Computed values

At the PBE0 level, NaLi2AlF6 (space group Pna2_1) shows a cell volume per atom of 11 Å3/atom. At the HSE level, SrCuMnF7 (space group C2/c) shows a calculated bandgap of 2.9 eV. According to r2SCAN+rVV10, K2ZnAc2S5 (space group P3m1) has a magnetic moment of 0.0 Bohr magnetons per atom. At the r2SCAN+rVV10 level, KNa2GdBr6 (space group P21) shows a cell volume per atom of 31 Å3/atom. At the r²SCAN level, Na2MgGeS4 (space group Pc) shows a magnetic moment of 0.0 Bohr magnetons per atom. According to r²SCAN, Ti3Fe3SiAs2 (space group P-62m) has a magnetic moment of 0.2 Bohr magnetons per atom. At the r²SCAN level, Nd2O2(O2) (space group C2/m) (remark: 4f moments left out) shows a magnetic moment of 0.0 Bohr magnetons per atom. At the r²SCAN level, disodium zinc pyrophosphate (space group P4_2/mnm) shows a formation energy per atom of -2.3 eV/atom. At the r2SCAN+rVV10 level, potassium hexafluoroprotactinate(V) (space group P-31c) shows a ρ of 4.25 g cm⁻³ and an atomisation energy per atom of 5.47 eV/atom. At the GGA-PBE level, CePt2SiP (space group P4/nmm) shows a ρ of 10.95 g cm⁻³, an energy above the convex hull of competing phases of 42 meV atom⁻¹, an atomisation energy per atom of 5.74 eV/atom and an electronic density of states at the Fermi level N(E_F) of 1.12 per eV per atom. According to r2SCANh, CaCdB2O5 (space group Pc) has a formation energy per atom of -2.6 eV/atom. At the GGA-PBE level, Re6PdAl3 (space group P4/mmm) shows a ρ of 14.76 g cm⁻³, an energy above the convex hull of competing phases of 97 meV atom⁻¹, an atomisation energy per atom of 6.34 eV/atom and an electronic density of states at the Fermi level N(E_F) of 0.51 per eV per atom.